First-principles data

tetragonal Mn4OF6 (P42/nmc, No. 137) by r2SCAN+U → vibrational free energy (50 K) 46 meV/atom, vibrational free energy (100 K) 44 meV/atom, vibrational free energy (200 K) 32 meV/atom, vibrational free energy (298 K) 10 meV/atom, vibrational free energy (600 K) -96 meV/atom, vibrational free energy (1000 K) -296 meV/atom
monoclinic Ca2LaNbO6 (Pc, No. 7) by DFT-r2SCAN → vibrational free energy (50 K) 58 meV/atom, vibrational free energy (100 K) 56 meV/atom, vibrational free energy (200 K) 46 meV/atom, vibrational free energy (298 K) 27 meV/atom, vibrational free energy (600 K) -68 meV/atom, vibrational free energy (1000 K) -250 meV/atom